Calculated properties

With PBE, we obtain for the Zr2NbMoC4(010) surface (C2/m) (8.0 Å slab) a workfunction of 3.45 eV. With PBE, we obtain for the (110) surface plane of TaC (tantalum carbide) (F-43m) (8.5 Å slab) a workfunction of 3.92 eV. In experiments on TaC (Fm-3m), the work function is 3.93 eV (298 K). With PBE, we obtain for the NaSn2As2(11-20) surface (R-3m) (4.1 Å slab) a workfunction of 4.22 eV. With PBEsol, we obtain for a (11-20) film of LuB2 (lutetium diboride) (thickness ~10 Å, Zr replacing the outermost Lu atoms) a workfunction of 3.87 eV. With WC, we obtain for the CoAg(11-20) surface (R-3m) (6.8 Å slab) a workfunction of 4.08 eV. With LDA, we obtain for the rock-salt scandium phosphide(110) surface (Fm-3m) (5.6 Å slab) a workfunction of 4.47 eV. Calculations on the ScInAlN3(11-20) surface (P3m1) (4.7 Å slab) with PBEsol yield a workfunction of 4.39 eV. With PBE+D3(BJ), we obtain for a sheet of VAsBr (P3m1) (1-layer slab) (remark: doubtful) a workfunction of 4.29 eV.